Simulation summary

Q: What does LAK on r²SCAN geometries give for an O atom (bonded to 1 In and 3 Zn; 3.34 Å from the defect) at an O vacancy (charge 0; the missing O was bonded to 1 Ga and 3 Zn; nearest metals Ga at 1.4 Å, Zn at 1.7 Å, Zn at 1.8 Å, Zn at 2.5 Å and Zn at 3.5 Å) in amorphous In-Ga-Zn oxide (In:Ga:Zn = 1:3:6) (remark: such values missed their lab check; a learned potential made the glass)?
A: The quadrupole coupling C_Q of ¹⁷O is 1.06 MHz.

Task: estimate the HSE06 on r²SCAN geometries result for an O atom (bonded to 3 In and 1 Ga; 2.56 Å from the defect) at interstitial H (charge +1; as a hydroxyl; nearest metals In at 2.5 Å, In at 2.5 Å, Ga at 2.5 Å, Ga at 2.5 Å and In at 2.9 Å) in amorphous In-Ga-Zn-O (In:Ga:Zn = 2:1:1) (remark: such values missed their lab check; a learned potential made the glass).
Answer: quadrupole coupling C_Q of ¹⁷O 2.17 MHz